First-principles data

According to optB88-vdW//r2SCAN+rVV10, SiH2I2 adsorbed on a full inhibitor layer of aniline (bound by aniline → C6H6N* + ½ H2; 2.7 per nm²), less one molecule per cell, on bare W(110) (1.48 nm² cell) (remark: not checked against measurements) has an energy of molecular adsorption, with negative values meaning bound of -3.39 eV.
According to r2SCAN+rVV10, the reaction [C6H5N]H* + Rh(acac)3 → [C6H5N]Rh(acac)2* + Hacac (Rh(acac)3 = tris(acetylacetonato)rhodium) at a full inhibitor layer of aniline (bound by aniline → C6H6N* + ½ H2; 1.9 per nm²) on bare Ru(0001) surface (simulation cell cross-section 1.57 nm²) has a transition-state H–O distance (reacting atoms) of 0.99 Å, a transition-state Rh–N distance (reacting atoms) of 2.14 Å, a transition-state N–H distance (reacting atoms) of 2.11 Å, a shorter forming-or-breaking Rh-O distance at the TS of 2.11 Å and a reacting Rh-O distance at the transition state (longer of two) of 3.51 Å.
According to transition-state theory on r2SCAN+rVV10, the reaction MoCl5 → MoCl4* + Cl* at a full inhibitor layer of CF3C2H4SH (bound by CF3C2H4SH → C3H4SF3* + ½ H2; 5.6 per nm²), less one molecule per cell, on bare TiN(100) (1.78 nm² cell, gas at 10 Pa) (remark: not checked against measurements; a product has no bond to the surface, and might desorb; its electronic state is in doubt; the product can fall back, so it assumes a further step that takes 1 s; with estimated vibrations) has a log10 of net reaction events per site per second at 250 °C, disregarding competing reactions of -7.1, a log10 of net reaction events per site per second at 400 °C, disregarding competing reactions of -6.5 and a log10 of net reaction events per site per second at 550 °C, disregarding competing reactions of -7.9.
At the transition-state theory on HSE06-D3(BJ)//r2SCAN+rVV10 level, the reaction Mo(cht)(CO)2* + H2 → MoH(CO)2(cht·H)* on β-Si3N4(0001) with 6.0 OH and 6.0 NH per nm², carrying the product of Mo(cht)(CO)3 → Mo(cht)(CO)2* + CO (10 Pa gas pressure, 1.50 nm² cell) (remark: not checked against measurements; an approximate top, which may be no true saddle; the precursor's own reaction is doubtful; the slab has a lower form; with estimated vibrations) shows a log k (base 10, k in s⁻¹) for the surface reaction from the adsorbed state at 250 °C of -2.8.
At the optB88-vdW//r2SCAN+rVV10 level, the reaction Mo(CO)6 → MoC4O4* + CO* + CO* on bare WC(0001), ending in W (0.88 nm² cell) (remark: not checked against measurements; other bonds change too) shows an annealed-surface reaction energy, separated reactants to adsorbed products of -4.87 eV.
At the transition-state theory on optB88-vdW//r2SCAN+rVV10 level, the reaction O-[C3H9Si]* + Y(MeCp)3 → O-Y(MeCp)2* + [C3H9Si]MeCp (Y(MeCp)3 = tris(methylcyclopentadienyl)yttrium) at a full inhibitor layer of (dimethylamino)trimethylsilane (bound by SiMe3(NMe2) + H* → SiC3H9* + C2H7N; 2.8 per nm²) on OH-terminated amorphous SiO₂ (4.1 OH nm⁻²) (10 Pa gas pressure, 1.45 nm² cell) (remark: not checked against measurements; a higher saddle may lie on the way; one patch of a glass that a learned potential made; the slab has a lower form; with estimated vibrations) shows a log k (base 10, k in s⁻¹) for the surface reaction from the adsorbed state at 250 °C of -22.4.
At the transition-state theory on HSE06-D3(BJ)//r2SCAN+rVV10 level, the reaction [CH3S]* + HfCl4 → Cl* + [CH3S]HfCl3 at a full inhibitor layer of methanethiol (bound by MeSH + OH* → CH3S* + H2O; 3.3 per nm²), less one molecule per cell, on amorphous HfO2 with 6.7 OH per nm² (1.19 nm² cell, gas at 10 Pa) (remark: not checked against measurements; from a constrained structure, not a true saddle; in the adsorbed product the ligand only bridges to the surface; one patch of a glass that a learned potential made; the true top may be higher; with estimated vibrations) shows a log10 of the rate constant of the reverse reaction in s⁻¹ at 250 °C of 7.2.
According to HSE06-D3(BJ)//r2SCAN+rVV10, the reaction O-H* + Ru(EtCp)2 → O-Ru(EtCp)* + EtCpH (Ru(EtCp)2 = bis(ethylcyclopentadienyl)ruthenium) at a full inhibitor layer of bis(dimethylamino)dimethylsilane (bound by SiMe2(NMe2)2 + H* → SiC4H12N* + C2H7N; 2.0 per nm²), less one molecule per cell, on amorphous MoO₃ with an OH density of 4.1 nm⁻², as a model of native Mo oxide (simulation cell cross-section 1.46 nm²) (remark: not checked against measurements; from a constrained structure, not a true saddle; one patch of a glass that a learned potential made) has a transition-state energy relative to the separated reactants of 1.50 eV and a ΔE_TS, inhibited minus uninhibited surface, each at its best site of 1.65 eV.
According to optB88-vdW//r2SCAN+rVV10, HfCl4 adsorbed on a full inhibitor layer of (dimethylamino)trimethylsilane (bound by SiMe3(NMe2) + H* → SiC3H9* + C2H7N; 3.4 per nm²) on Si(100)-(2×1), with one OH and one H on each dimer, and every OH on the same side of the row (1.18 nm² cell) (remark: not checked against measurements) has an energy of molecular adsorption, with negative values meaning bound of -0.43 eV.
According to r2SCAN+rVV10, tricarbonyl(trimethylenemethane)ruthenium adsorbed on bare Cu(111) (0.88 nm² cell) (remark: a lower, reacted state exists) has a shortest adsorbate–surface C–Cu distance (C of the adsorbate, Cu of the surface) of 1.97 Å, a shortest adsorbate–surface Ru–Cu distance (Ru of the adsorbate, Cu of the surface) of 2.80 Å, a maximum Ru-C bond elongation upon adsorption of 7 % and a Bader charge of the adsorbate of -0.49 e.
According to transition-state theory on rev-vdW-DF2//r2SCAN+rVV10, the reaction C5H7O2* + H2 → Hacac + H* at a full inhibitor layer of acetylacetone (enol) (bound by Hacac + OH* → C5H7O2* + H2O; 2.5 per nm²) on disordered RuO2 layer on Ru(0001), with 3.8 OH per nm² (a model of ruthenium's native oxide) (1.57 nm² cell, gas at 10 Pa) (remark: r2SCAN+rVV10 missed its lab check on layers' densities and losses; its electronic state is in doubt; may be too slow, as its settled product isn't used; one patch of a glass that a learned potential made) has an Arrhenius activation energy of the reaction from the adsorbed state at 250 °C of 1.31 eV, a log k (base 10, k in s⁻¹) for the surface reaction from the adsorbed state at 250 °C of -0.1, a log10 of the rate constant of the reverse reaction in s⁻¹ at 250 °C of 6.0, an Arrhenius-form activation energy for release of the gaseous product from the surface at 250 °C of 1.18 eV, a log10 of the first-order rate constant for desorption of the gaseous product in s⁻¹ at 250 °C of 6.6 and a log10 of the reaction probability at 250 °C of -13.0.
At the transition-state theory on rev-vdW-DF2//r2SCAN+rVV10 level, the reaction Ru(EtCp)2 → C14H17Ru* + H* (by C-H scission; Ru(EtCp)2 = bis(ethylcyclopentadienyl)ruthenium) at a full inhibitor layer of bis(dimethylamino)dimethylsilane (bound by SiMe2(NMe2)2 → SiC6H17N2* + ½ H2; 0.7 per nm²) on bare Co(0001) surface (10 Pa gas pressure, 1.47 nm² cell) (remark: not checked against measurements; the inhibitors move aside, over an unknown barrier; with estimated vibrations) shows an Arrhenius activation energy of the reaction from the adsorbed state at 250 °C of 0.15 eV and a log k (base 10, k in s⁻¹) for the surface reaction from the adsorbed state at 250 °C of 11.6.
At the transition-state theory on r2SCAN+rVV10 level, the reaction HfCl4 → HfCl4* (between the inhibitors) at a full inhibitor layer of 3-hexyne (bound by hexyne → C6H9* + ½ H2; 3.2 per nm²), less one molecule per cell, on clean c-TaN(100), distorted (10 Pa gas pressure, 1.54 nm² cell) (remark: not checked against measurements; from a constrained structure, not a true saddle; its electronic state is in doubt; the ideal slab's distortion is peculiar to this cell; the top may be a constrained point on the way into the layer; with estimated vibrations) shows an Arrhenius activation energy of the reaction from the adsorbed state at 250 °C of 0.67 eV, a log10 of the prefactor of the reaction from the adsorbed state in s⁻¹ at 250 °C of 13.5, a log k (base 10, k in s⁻¹) for the surface reaction from the adsorbed state at 250 °C of 7.1, a log10 of the rate constant of the reverse reaction in s⁻¹ at 250 °C of -13.9 and a log10 of the reaction probability at 250 °C of -0.4.
At the transition-state theory on r2SCAN+rVV10 (no better than guessing on published processes) level, the initial uptake of SnCl4 with no inhibitor on (100)-oriented Si substrate (2×1, every dimer atom bonded to one Cl) relative to an amorphous SiO₂ substrate (4.1 OH/nm²) (precursor pressure at the surface 10 Pa) (remark: this method missed its lab check on sticking probabilities; first steps on ideal surfaces, not a film's selectivity; one patch of a glass that a learned potential made; the limits are for a further step that takes 1 s or no time; the slab has a lower form; this approach missed its lab check on selectivity; uptake on Cl-terminated Si is rough; uptake on SiO2 may be too low) shows a decadic logarithm of the rate of uptake on Cl-terminated Si normalised to that on SiO₂ (lower bound, 250 °C) of -24.5, a decadic logarithm of the rate of uptake on Cl-terminated Si normalised to that on SiO₂ (lower bound, 400 °C) of -21.8, a decadic logarithm of the rate of uptake on Cl-terminated Si normalised to that on SiO₂ (lower bound, 550 °C) of -20.1, an upper limit on the base-10 logarithm of the ratio of precursor uptake rates on chlorine-passivated silicon versus SiO₂ at 250 °C of -16.5, an upper limit on the base-10 logarithm of the ratio of precursor uptake rates on chlorine-passivated silicon versus SiO₂ at 400 °C of -12.6 and an upper limit on the base-10 logarithm of the ratio of precursor uptake rates on chlorine-passivated silicon versus SiO₂ at 550 °C of -10.1.
At the transition-state theory on rev-vdW-DF2//r2SCAN+rVV10 level, the reaction O-H* + MoCl5 → O-MoCl4* + HCl on GaN(0001) slab in which three of every four top gallium atoms carry OH and the fourth carries H₂O (10 Pa gas pressure, 1.05 nm² cell) (remark: this method missed its lab check on sticking probabilities; a higher saddle may lie on the way; a lower, reacted state exists; other bonds change too; the polar slab has an unscreened field; the slab has a lower form) shows a log10 of the rate constant of the reverse reaction in s⁻¹ at 250 °C of 6.8 and a log10 of the reaction probability at 250 °C of -2.1.
At the r2SCAN+rVV10 level, the reaction MoOCl3* + H2 → MoHCl3(OH)* on amorphous TiO₂ with 4.1 OH per square nanometre, following O-H* + MoOCl₄ → O-MoOCl₃* + HCl (simulation cell cross-section 1.46 nm²) (remark: one patch of a glass that a learned potential made) shows a d_TS(H–O) of the bond formed in the reaction of 1.24 Å, a d_TS(Mo–H) of the bond formed in the reaction of 1.87 Å, a transition-state distance of the cleaved H-H bond of 1.05 Å and a lower bound on the imaginary frequency along the reaction coordinate at the transition state of 1631 cm^-1.
At the transition-state theory on optB88-vdW//r2SCAN+rVV10 level, the reaction HfCl4 → HfCl3* + Cl* at a full inhibitor layer of butanethiol (bound by BuSH → C4H9S* + ½ H2; 6.5 per nm²) on pristine (110) surface of NiAl (10 Pa gas pressure, 0.92 nm² cell) (remark: not checked against measurements; an inhibitor lifts off the surface, over an unknown barrier; from a constrained structure, not a true saddle; includes a rearrangement of the surface; its electronic state is in doubt; the final products' energy is unknown; the inhibitors move aside, over an unknown barrier; with estimated vibrations) shows a log10 of net reaction events per site per second at 150 °C, disregarding competing reactions of -31.1, a log10 of net reaction events per site per second at 250 °C, disregarding competing reactions of -25.2 and a log10 of net reaction events per site per second at 350 °C, disregarding competing reactions of -21.2.
According to r2SCAN+rVV10, the reaction O-H* + Hf(OtBu)4 → O-Hf(OtBu)3* + tBuOH (Hf(OtBu)4 = tetrakis(tert-butoxo)hafnium) on OH-terminated amorphous InGaZnO₄ (6.9 OH nm⁻²) (simulation cell cross-section 2.33 nm²) (remark: not checked against measurements; one patch of a glass that a learned potential made; the slab has a lower form) has a reaction energy before product desorption, relative to the separated reactants of -2.56 eV, a reaction energy from the separated reactants to the separated products of -2.00 eV and a product desorption energy of 0.56 eV.
According to r2SCAN+rVV10, the reaction MoO2Cl2 → MoO2Cl* + Cl* on bare Pnma-NiSi(010) (b < a, c) (simulation cell cross-section 1.13 nm²) (remark: this method missed its lab check on barriers; a higher saddle may lie on the way; a structure isn't fully relaxed; includes a rearrangement of the surface; its electronic state is in doubt; the adsorbed molecule has a nearly broken bond; the path was followed in a higher electronic state; the saddle may be that of another motion; the slab has a lower form) has a surface reaction barrier starting from the adsorbed state of 1.67 eV.
At the optB88-vdW//r2SCAN+rVV10 level, the reaction O-H* + Mo(cht)(CO)3 → O-Mo(CO)3(cht·H)* (Mo(cht)(CO)3 = tricarbonyl(cycloheptatriene)molybdenum) on wurtzite CoO(0001) with 5.7 bridging OH per nm² (a model of cobalt's native oxide) (1.40 nm² cell) (remark: r2SCAN+rVV10 missed its lab check on barriers; this method nearly closes the oxide's gap) shows a transition-state energy relative to the separated reactants of -0.15 eV.
According to transition-state theory on optB88-vdW//r2SCAN+rVV10, the reaction [C6H5N]H* + Ru(EtCp)2 → [C6H5N]Ru(EtCp)* + EtCpH (Ru(EtCp)2 = bis(ethylcyclopentadienyl)ruthenium) at a full inhibitor layer of aniline (bound by aniline → C6H6N* + ½ H2; 3.9 per nm²) on Mo(110) with a (2×1) overlayer of 0.5 ML O in threefold hollow sites (10 Pa gas pressure, 1.82 nm² cell) (remark: not checked against measurements; from a constrained structure, not a true saddle; the final products' energy is unknown; with estimated vibrations) has a log10 of net reaction events per site per second at 150 °C, disregarding competing reactions of -59.4, a log10 of net reaction events per site per second at 250 °C, disregarding competing reactions of -48.2 and a log10 of net reaction events per site per second at 350 °C, disregarding competing reactions of -40.6.